## tungsten diselenide (0001) (P63/mmc) contacted by niobium diboride (10-11) (P6/mmm)
r²SCAN+rVV10 with HSE06 band edges results
remark: this method failed a lab check: a barrier's change between two metals on one substrate
Schottky barrier to the conduction band: 0.420 eV
Schottky barrier to the valence band: 0.996 eV